Computed values

| Compound | Symmetry | Case | Method | Shortest N-Rh distance [Å] |
|---|---|---|---|---|
| cubic Rh (rhodium) | Fm-3m, cubic | Ti_Rh-N_i pair, 108-site supercell, pair separation 2.03 Å, 4 common host neighbors, N coordinated by 5 Rh | DFT-r2SCAN | 1.99 |